SnHfZn₂O₆ (R3, #146) (+1.6% biaxial strain in the (10-10) plane, other dimensions held) was studied in PBE (remark: doubtful), where its hole effective mass (harmonic mean over directions) equals 3.228 m_e. strontium zincate (SrZnO₂) (P3m1, #156) (at 0.5 GPa) was studied in PBE (remark: doubtful), where its hole effective mass (harmonic mean over directions) equals 5.385 m_e. Sc2GaAl2N5 (C2/m) was studied in mBJ, where its hole effective mass (harmonic mean over directions) equals 0.581 m_e. Within PBE, ZnSnO₂ (P3m1, #156) is found to have a hole effective mass (harmonic mean over directions) of 0.952 m_e. Zn₅CaO₆ (P-4m2, #115) was studied in PBE, where its hole effective mass (harmonic mean over directions) equals 1.706 m_e. Within r²SCAN, MgHg3S4 (Pm) is found to have a hole effective mass (harmonic mean over directions) of 0.202 m_e. Within r²SCAN, ordered Ge₀.₁₂₅Si₀.₈₇₅ (P-4m2, #115) is found to have a hole effective mass (harmonic mean over directions) of 0.207 m_e. geikielite (magnesium titanium trioxide) (R-3, #148) was studied in PBE (remark: doubtful), where its hole effective mass (harmonic mean over directions) equals 2.499 m_e. LiSbO3 (R-3) (-4.5% biaxial strain in the (11-20) plane) was studied in PBE (remark: doubtful), where its hole effective mass (harmonic mean over directions) equals 3.555 m_e. ordered Na₀.₅Li₀.₅BO₂ (I-4, #82) was studied in PBE (remark: doubtful), where its hole effective mass (harmonic mean over directions) equals 3.443 m_e. Within PBEsol, ordered In₁.₅Ga₀.₅O₃ (R32, #155) (+0.75% biaxial strain in the (10-10) plane) (remark: doubtful) is found to have a hole effective mass (harmonic mean over directions) of 1.600 m_e. ordered Mg₀.₂₅Zn₀.₇₅O (Amm2, #38) was studied in PBEsol, where its hole effective mass (harmonic mean over directions) equals 0.625 m_e. zircon-type ZrSiO₄ (+3% biaxial strain in the (100) plane) was studied in PBE, where its hole effective mass (harmonic mean over directions) equals 2.424 m_e, its E(ε) − E(0) equals 27.98 meV atom⁻¹ and its direction-averaged in-plane stress σ_ip (positive for tension) equals 12.62 GPa. Within r²SCAN, hexagonal boron nitride (+2% uniaxial strain along [11-20]) (remark: doubtful) is found to have a hole effective mass (harmonic mean over directions) of 1.101 m_e. ScInN2 (R-3m) was studied in PBE, where its hole effective mass (harmonic mean over directions) equals 0.427 m_e, its shear modulus (VRH average) equals 100.6 GPa, its Hill Young's modulus E_H equals 253.1 GPa, its elastic tensor component C11 equals 351.5 GPa and its elastic tensor component C12 equals 99.20 GPa. Within PBEsol, AlInO₃ (P6₃/mmc, #194) (+2% biaxial strain in the (0001) plane) is found to have a hole effective mass (harmonic mean over directions) of 1.373 m_e, an E(ε) − E(0) of 8.343 meV atom⁻¹ and a direction-averaged in-plane stress σ_ip (positive for tension) of 5.907 GPa. A 2D form of copper monochloride (CuCl) was studied in PBE (remark: doubtful), where its hole effective mass (harmonic mean over directions) equals 3.368 m_e. ordered CuIn₀.₅Ga₀.₅O₂ (C2/m, #12) (+2% uniaxial strain along [001]) was studied in LDA (remark: doubtful), where its hole effective mass (harmonic mean over directions) equals 2.293 m_e. AlB₅N₄P₂ (Amm2, #38) (at 4.5 GPa) was studied in PBE+D3(BJ) (remark: doubtful), where its hole effective mass (harmonic mean over directions) equals 0.488 m_e. ordered Si₀.₅Ge₀.₅ (C2/c, #15) (at 0.5 GPa) was studied in r²SCAN, where its hole effective mass (harmonic mean over directions) equals 0.161 m_e. Within PBE, MoHfO₅ (Pm, #6) (-3% uniaxial strain along [100]) is found to have a hole effective mass (harmonic mean over directions) of 2.163 m_e, an E(ε) − E(0) of 5.400 meV atom⁻¹ and a uniaxial stress (tension positive) of -4.073 GPa. BAlP₂ (R3m, #160) was studied in LDA, where its hole effective mass (harmonic mean over directions) equals 0.344 m_e. β-trigermanium tetranitride (P6₃/m, #176) (+0.5% biaxial strain in the (0001) plane) was studied in PBEsol (remark: doubtful), where its hole effective mass (harmonic mean over directions) equals 4.361 m_e. Al₂Sc₃BN₆ (Cm, #8) was studied in PBEsol, where its hole effective mass (harmonic mean over directions) equals 1.266 m_e.